Computed values

[HISS] Nb₂Co₂In (P4/mbm, No. 127): density of electronic states g(E) within roughly 0.2 eV on either side of the Fermi level = 0.458 states/eV per atom
[rVV10] Hf₂TaS₂Se₄ (P3m1, No. 156), neutral tantalum vacancy defect, 36-atom supercell, referenced to the pure elements: defect formation enthalpy ΔHf = 2.6 eV